First-principles data

| formula | symmetry | functional | remark | Pugh's ratio B/G | v_l [km s⁻¹] | shear wave velocity [km s⁻¹] | Debye velocity [km s⁻¹] | Debye temp. [K] | glass limit of κ_lat [W/(m·K)] |
|---|---|---|---|---|---|---|---|---|---|
| LaRuIrGe2 | No. 119 | r2SCAN meta-GGA | metallic, and in good metals electrons carry most of the heat | 1.69 | 4.85 | 2.79 | 3.10 | 348 | 0.82 |